Simulation summary

Within DFT (PBEsol), a neutral missing W atom (v(W)) in a sheet of WSSe (36-atom supercell, elemental reference states) is found to have a formation energy of 6.21 eV.
Within PBEsol+D3(BJ), a neutral interstitial Cu atom (Cu(i)) in alpha-cristobalite SiO2 in No. 92 (O-rich case, periodic cell with 24 atoms) (remark: doubtful: it includes the strain energy of another functional's geometry) is found to have a formation energy of 4.25 eV.
Within SevenNet-0 (machine-learned potential), a neutral missing Ta atom (v(Ta)) in NbTaHf2C4 in No. 10 (32-atom supercell, elemental reference states) is found to have a formation energy of 5.05 eV.
Within PBE+D3, a neutral missing In atom (v(In)) in cubic InAs in No. 216 (In-rich case, periodic cell with 32 atoms) (remark: doubtful: it includes the strain energy of another functional's geometry) is found to have a formation energy of 3.47 eV.
Within DFT (PBE), a neutral N interstitial in In3AlN4 in P3m1 (32-atom cell, from the pure elements) is found to have a formation energy of 2.58 eV.
A neutral missing Ge atom (v(Ge)) (site 2 of 2) in ordered Si0.5Ge2.5N4 in No. 82 (28-atom supercell, elemental reference states) was studied in MACE-MPA-0 (machine-learned potential), where its formation energy equals 8.33 eV.
A neutral missing Ni atom (v(Ni)) (16-fold site) in AuBe5-type Ni5Zr (Zr-rich case, periodic cell with 24 atoms) was studied in DFT (LDA) (remark: doubtful: it includes the strain energy of another functional's geometry), where its formation energy equals 1.19 eV.
A neutral missing Sn atom (v(Sn)) in SnSi2O6 in No. 15 (36-atom supercell, elemental reference states) was studied in LAK (remark: doubtful: it includes the strain energy of another functional's geometry), where its formation energy equals 13.14 eV.
A neutral Mo-on-Te antisite defect (Mo(Te)) in 2H-MoTe2 in No. 194 (biaxially strained by -2% in the (0001) plane, supercell of 24 atoms, tellurium-rich) was studied in r2SCAN+rVV10 (remark: doubtful: it includes the strain energy of another functional's geometry), where its formation energy equals 5.16 eV.
A neutral missing Cu atom (v(Cu)) (site 1 of 2) in Cu3BaO4 in No. 65 (32-atom supercell, elemental reference states) was studied in WC (remark: doubtful: it includes the strain energy of another functional's geometry), where its formation energy equals 0.70 eV.
Within DFT (LDA), a neutral Se-on-Mo antisite defect (Se(Mo)) in MoWS2Se2 in No. 156 (-1.5% biaxial (0001) strain, 24-atom supercell, elemental reference states) (remark: doubtful: it includes the strain energy of another functional's geometry) is found to have a formation energy of 5.93 eV.
A neutral Pt-on-Ti antisite in TiPtSi in I-4m2 (under -0.8% of biaxial strain in the (001) plane (on the ordered crystal's own axes), 24-atom cell, from the pure elements) was studied in PET-OMat-S (machine-learned potential), where its formation energy equals 3.32 eV.
A neutral C-on-Si antisite defect (C(Si)) in SiC3 in No. 160 (in-plane biaxial strain of -0.75%, (0001) orientation (pseudocubic {111}), 28-atom simulation cell, Si-rich growth conditions) was studied in PET-OMat-S (machine-learned potential), where its formation energy equals -0.48 eV.
A neutral missing Mo atom (v(Mo)) in MoSeTe in No. 186 (24-atom supercell, elemental reference states) was studied in PET-MAD-S 1.6 (machine-learned potential) (remark: doubtful: it includes the strain energy of another functional's geometry), where its formation energy equals 3.24 eV.
Within PET-OMAD-S (machine-learned potential), a neutral missing Nb atom (v(Nb)) (site 2 of 2) in ordered Ta0.25Nb0.75N in No. 44 (32-atom supercell, elemental reference states) is found to have a formation energy of 1.49 eV.
Within DFT (PBEsol), a neutral interstitial N atom (N(i)) in V2H in No. 141 (H-rich case, periodic cell with 24 atoms) (remark: doubtful) is found to have a formation energy of -3.10 eV.
A neutral native Ti interstitial (Ti(i)) in TiZr2HfO8 in No. 111 (24-atom supercell, elemental reference states) was studied in DFT (PBEsol), where its formation energy equals 1.18 eV.
Within SevenNet-l3i5 (machine-learned potential), a neutral Hf interstitial in Hf3ZrO8 in Amm2 (24-atom cell, from the pure elements) is found to have a formation energy of 4.90 eV.
Within PET-OMat-S (machine-learned potential), a neutral Se-on-W antisite defect (Se(W)) in MoWSe2Te2 in No. 187 (24-atom supercell, elemental reference states) (remark: doubtful: it includes the strain energy of another functional's geometry) is found to have a formation energy of 2.31 eV.
Within PBE+D3, a neutral missing Zn atom (v(Zn)) in ordered Mg0.5Zn0.5O in No. 156 (-4.5% biaxial (0001) strain, 36-atom supercell, elemental reference states) (remark: doubtful: it includes the strain energy of another functional's geometry) is found to have a formation energy of 6.19 eV.
Within DFT (LDA), a neutral missing O atom (v(O)) (site 4 of 5) in TiSc2SiO7 in No. 8 (33-atom supercell, elemental reference states) (remark: doubtful: it includes the strain energy of another functional's geometry) is found to have a formation energy of 6.74 eV.
Within DFT (PBE), a neutral missing Zn atom (v(Zn)) (next to 1 S and 3 Se) in ordered ZnS0.5Se0.5 in No. 156 (-3% biaxial (0001) strain, 36-atom supercell, elemental reference states) is found to have a formation energy of 2.64 eV.
A neutral Ti-on-Mg antisite defect (Ti(Mg)) in geikielite (TiMgO3) in No. 148 (40-atom supercell, elemental reference states) was studied in SevenNet-l3i5+D3(BJ) (machine-learned potential), where its formation energy equals 0.71 eV.
A neutral missing Pt atom (v(Pt)) in PtIrGeSi in No. 26 (32-atom supercell, elemental reference states) was studied in PET-MAD-S 1.6 (machine-learned potential), where its formation energy equals 2.00 eV.